DFT results

We ran DFT-r2SCAN on L12 Mn3Ge (Pm-3m) and found that its magnetic moment is 0.00 μB/atom. As measured, Mn3Ge (D0_22, I4/mmm) has a saturation moment per atom of 0.23 μB (298 K, composition Mn3.4Ge).
We ran DFT-r2SCAN on lead-tin yellow type I (Pb2SnO4) (P42/mbc) and found that its electron effective mass is 0.35 m_e.